V2W3O14 (space group P2_1/m); r²SCAN+U; V/N: 13.1 Å³ per atom
Ga2Ge3Se (space group I-4m2); r²SCAN+rVV10; G: 41 GPa; Young's modulus E: 102 GPa